At the r2SCAN+rVV10 level, non-crystalline Si-Y-O-N (cation ratio Si:Y = 78:22, N/(N+O) = 0.33) (remark: a learned potential made the glass) shows a dens. of 3.301 g cm⁻³, an E of 123.281 GPa, an avg. CN of cations of 4.526, an average bond length of 1.880 Å and a ΔE_form of -2.468 eV atom⁻¹.
At the r2SCAN+rVV10 level, non-crystalline silicon-boron-carbon (52 at.% Si, 42 at.% B and 6 at.% C, 2.485 g/cm3) (remark: a learned potential made the glass; this method failed its lab check; its conductivities tend to be low) shows an AF thermal conductivity at 100 K of 0.415 W/m-K, an AF thermal conductivity at 150 K of 0.589 W/m-K, an AF thermal conductivity at 200 K of 0.697 W/m-K, an AF thermal conductivity at 250 K of 0.766 W/m-K, an AF thermal conductivity at 400 K of 0.864 W/m-K and an AF thermal conductivity at 500 K of 0.891 W/m-K.